DFT results

CH3CH(CH3)OH adsorbed on Mo(110) precovered with 2.3 (Cp) per nm², 1.75 nm² cell | optB88-vdW//rev-vdW-DF2 (remark: the same calculation in rev-vdW-DF2 missed its lab check on clean surfaces) | adsorption energy, with more negative values meaning stronger binding -0.88 eV
Ti(OiPr)4 adsorbed on chlorinated rutile TiO2(110), with 2.6 terminal Cl and 2.6 bridging Cl per nm², coverage 0.44 per nm², intact | rev-vdW-DF2//r2SCAN+rVV10 (remark: not checked against measurements; partly dissociated, with a bond stretched by over 18%; depends on the slab's thickness; a bond of the surface opens) | Ead (negative values indicate attraction to the surface) -1.37 eV
HCOOH adsorbed on the Ir(111) surface with 1.9 preadsorbed Cp ligands per nm², 1.61 nm² cell | optB88-vdW//rev-vdW-DF2 (remark: the same calculation in rev-vdW-DF2 missed its lab check on clean surfaces; the layer has a lower arrangement that the search missed) | adsorption energy, with more negative values meaning stronger binding -0.63 eV
acetylacetone (enol) adsorbed on α-cristobalite SiO2(101) with 4.9 OCH3 per nm², coverage 0.61 per nm², intact | ωB97M-V//r2SCAN+rVV10 (remark: not checked against measurements; distant slab atoms move, so it may depend on the cell's size) | Ead (negative values indicate attraction to the surface) -0.52 eV